Simulation summary

According to r²SCAN molecular dynamics, the recoil ejection of SiCl from the surface of Si0.5Ge0.5(100)-(2×1) fully H-terminated on the dimers, with 3.3 Cl per nm² on former H sites (single trajectory, E_recoil = 9.558 eV, SiCl kicked collectively along the outward normal, 2 Si–Si + 1 Si–Ge bonds to the surface, Si depth 2.00 Å below the top atom, cell area 1.22 nm², 0 K) has a backward pull on the SiCl unit 108.08 fs into the trajectory of 0.54 eV/Å and a backward pull on the SiCl unit 134.48 fs into the trajectory of 0.35 eV/Å.